Computed values

AgCuCl6 (No. 148), under 4.5 GPa by CHGNet 0.3.0 (machine-learned potential) => volume 19 Å³/atom
C6H4S4 (No. 14), under 1.5 GPa by r²SCAN+D3(BJ) => longest distance from S to its first shell of neighbours 1.750 Å, change in volume -8.458 %